First-principles data

With r2SCAN+rVV10, we obtain for acetic acid adsorbed on a-Si₃N₄ with 4.3 NH₂/nm² and 4.3 NH/nm² (slab cell with a surface area of 1.16 nm²) (remark: not checked against measurements; one patch of a glass that a learned potential made; the slab has a lower form) an adsorption energy of the intact molecule, negative when bound of -1.02 eV.